{"formula": "α-quartz SiO2", "case": "diffusion of interstitial Au, path: the lowest for long-range travel along one line, charge -1", "xc": "r2SCAN", "remark": "a rival form or path lies close; not checked against measurements", "migration volume (positive if pressure raises the barrier) [Å³]": -5.3, "slope of the migration barrier with tensile biaxial strain in the (001) plane [meV/%]": 36, "slope of the migration barrier with tensile strain under uniaxial stress along [100] (minimum over orientations) [meV/%]": -22, "slope of the migration barrier with tensile strain under uniaxial stress along [100] (maximum over orientations) [meV/%]": 36}
{"formula": "HfAl2O5 glass", "case": "one He atom, at one cell's lowest site, centred 2.24 Å from the nearest atom of the undisturbed glass, closest contact He to O 2.31 Å", "xc": "r2SCAN+rVV10", "remark": "not checked against measurements; a learned potential made the glass", "solution energy (from the free gas, negative if bound) [eV]": 0.39, "zero-point correction to the solution energy [eV]": 0.06}
{"formula": "the third transition state in the aqueous cleavage of the Si-N bond of Si(NH2)(OH)2-NH2 (a cluster model of silicon nitride) by acid hydrolysis with H3O⁺", "case": "3 further explicit waters, etchant at 1 mol/L, associative path; at this point: 2 H transfers", "xc": "ωB97M-V/SMD//B3LYP-D4", "Si-N Wiberg bond order (bond to the leaving group)": 0.40, "intrinsic atomic orbital charge on the central Si [e]": 1.83, "intrinsic atomic orbital charge on the leaving N [e]": -0.77}
{"formula": "amorphous In-Ga-Zn oxide (In:Ga:Zn = 4:2:3)", "case": "O atom (bonded to 2 In and 2 Zn; 2.49 Å from the defect) at an O vacancy holding one H (charge -1; as H on metal; the missing O was bonded to 3 In and 1 Zn; nearest metals In at 1.9 Å, In at 2.2 Å, In at 2.2 Å, In at 2.4 Å and Zn at 2.9 Å)", "xc": "HSE06 on r2SCAN geometries", "remark": "such values missed their lab check; a learned potential made the glass; it may ionize in a larger cell; metals trap two of the electrons, and in HSE06 such forms are almost never as stable as charge +1; the sign means little, as η is near 1", "quadrupole coupling C_Q of ¹⁷O [MHz]": 3.06}